HISS predicts that an As dangling bond (backed by one As, one Ga and one In) with added OH near the interface of Al2O3 on As-terminated In0.5Ga0.5As(001) (bottom As-terminated (001) In0.5Ga0.5As/Al2O3 interface #2, site 1.3 Å into In0.5Ga0.5As) (remark: one site in one model; the site was built around H, so may be tight; a lower structure may be missing; the passivant doesn't stay bonded at the defect; the defect moves or rebonds away from this site; its depth differs with its charge; not checked against measurements) has an OH-radical binding energy (bound if >0), q = -1 before and after binding of 2.65 eV, a passivation energy relative to a free OH radical (positive for binding), mid-gap Fermi level in In0.5Ga0.5As of 3.30 eV and a binding energy of OH (positive for bound) referenced to the free OH radical, EF at the conduction-band minimum of In0.5Ga0.5As of 3.72 eV. optB88-vdW//rev-vdW-DF2 predicts that MoCl4 at Si-terminated MoSi2(112) (tetragonal polymorph) precovered by 4.0 N(CH3)2 per nm² (slab cell with a surface area of 1.24 nm²) (remark: the same calculation in rev-vdW-DF2 missed its lab check on clean surfaces; the surface itself rearranges; a bond is so stretched that an adsorbate may be little more than its pieces; the layer rearranges into a higher form than its reference, and a lower one may exist; an adsorbed state may be short-lived; it may split as it lands) has a ΔΔE_ads vs. clean surface (positive = weaker binding) of 2.02 eV. DFT (r2SCAN) predicts that the 12 O atoms (those within 4 Å of the defect) at an O vacancy holding one H (charge +1; as H on metal; the missing O was bonded to 3 In and 1 Ga; nearest metals In at 2.3 Å, In at 2.4 Å, Ga at 2.4 Å, In at 2.5 Å and Ga at 2.8 Å) in amorphous In-Ga-Zn oxide (In:Ga:Zn = 2:3:1) (remark: not checked against measurements; a learned potential made the glass; without the cell's charged background, about 0.2 eV higher per unit of positive charge) has an average initial-state O 1s core-level binding energy shift relative to the same atoms in the defect-free structure of 0.12 eV. LAK on r²SCAN geometries predicts that an In atom (bonded to 6 O; to 5 O without the defect; 2.47 Å from the defect) at interstitial H (charge -1; as a hydroxyl; nearest metals Ga at 2.4 Å, In at 2.5 Å, In at 2.6 Å, Ga at 3.1 Å and In at 3.2 Å) in In-Ga-O in the amorphous phase (In:Ga at. ratio 1:1) (remark: such values missed their lab check, which had only other elements; a learned potential made the glass; metals trap two of the electrons, and in HSE06 such forms are almost never as stable as charge +1; includes a lasting rearrangement of the glass; the sign means little, as η is near 1) has a ¹¹⁵In quadrupole coupling C_Q (eQV_zz/h) of -178 MHz.